Calculated properties

NaY3SiS7 [P6_3, #173], neutral sodium self-interstitial, 24-atom supercell, referenced to the pure elements
functional: DFT-PBEsol
remark: doubtful
formation energy: 1.77 eV

La2PtGe3 [Pmm2], K substituting for La (next to 8 Ge and 4 Pt), 1 in 8
functional: DFT-HSE06
substitution energy: 2.85 eV